First-principles data

crystal, space group, case, functional, grain-interior phonon thermal conductivity parallel to a at 100 nm grain size [W m⁻¹ K⁻¹], b-axis lattice thermal conductivity of a single 100 nm grain [W m⁻¹ K⁻¹], lattice thermal conductivity along the c axis within a single 100 nm grain [W m⁻¹ K⁻¹]
Ca₃TeSe₂, #164, at 600 K, r²SCAN+rVV10, 2.6, 2.6, 2.4
erbium disilicate, #14, at 600 K, r2SCAN meta-GGA, 2.4, 2.2, 2.5
HfSnO₄, #119, at 600 K, r2SCAN meta-GGA, 8.7, 8.7, 3.8
ordered Hg₀.₅Zn₀.₅Se, #122, at 300 K, r²SCAN+rVV10, 0.65, 0.65, 0.69
HoCrTeO₆, #163, at 300 K, r²SCAN+U, 7.8, 7.8, 6.3
tin selenide, #11, at 300 K, r²SCAN+rVV10, 1.1, 1.8, 0.67
CaLaNiFeO₆, #7, at 600 K, r²SCAN+U, 2.0, 1.8, 1.9
MnTiTeO6, P-31c, at 300 K, r²SCAN+U, 4.6, 4.6, 2.8
Sr₃ZnPdO₆, #167, at 300 K, r2SCAN meta-GGA, 1.8, 1.8, 2.9
LaAu₂(SO₄)₄, #12, at 300 K, r2SCAN meta-GGA, 1.1, 2.4, 1.1
Ca₂(BO₃)Cl, #14, at 300 K, r2SCAN meta-GGA, 3.2, 3.0, 2.4
Ba₂MgS₃, #62, at 600 K, r²SCAN+rVV10, 0.91, 1.4, 0.73
Cr(SeO3)F, P-1, at 600 K, r²SCAN+U, 3.2, 3.5, 3.5
CrVF6, R-3, at 300 K, r²SCAN+U, 8.2, 8.2, 12
Ca₃P₃N₇, #13, at 300 K, r2SCAN meta-GGA, 1.9, 0.89, 2.7
jeremejevite Al₆(BO₃)₅F₃, -, at 300 K, r2SCAN meta-GGA, 6.8, 6.8, 14
Zn₃Sn₂O₇, #36, at 300 K, r2SCAN meta-GGA, 3.0, 3.9, 4.1
K4CuAgAs2, C2/m, at 300 K, r²SCAN+rVV10, 1.1, 1.2, 1.2
copper(III) oxide, #43, at 600 K, r2SCAN meta-GGA, 11, 8.0, 4.8
MnSO4, Cmcm, at 600 K, r²SCAN+U, 2.4, 1.5, 1.8
γ-CuMoO4, P-1, at 300 K, r2SCAN meta-GGA, 2.8, 1.5, 1.8
Ca₃MgMnO₆, #167, at 300 K, r²SCAN+U, 4.6, 4.6, 7.3
Ho2O2(SO4), C2/c, at 600 K, r2SCAN meta-GGA, 1.3, 2.6, 2.3
CuMgP₂O₇, #2, at 600 K, r2SCAN meta-GGA, 2.3, 2.6, 1.9
ordered TlTe₀.₅S₁.₅, #62, at 300 K, r²SCAN+rVV10, 0.51, 0.48, 0.56
Cu₂CdSnTe₂Se₂, #42, at 300 K, r²SCAN+rVV10, 2.4, 2.2, 1.5
LaZn₃N₃, #194, at 300 K, r2SCAN meta-GGA, 2.6, 2.6, 2.4
Na2MnSiO4, Pc, at 600 K, r²SCAN+U, 2.2, 1.7, 2.2
SrCo2(PO4)2, P-1, at 600 K, r²SCAN+U, 1.3, 1.1, 1.2
BaPd(SeO₃)₂, #15, at 300 K, r2SCAN meta-GGA, 0.74, 1.7, 1.2
BaLaGaO₄, #19, at 300 K, r2SCAN meta-GGA, 1.6, 1.6, 1.6
α-MgH2, P42/mnm, at 300 K, r2SCAN meta-GGA, 20, 20, 30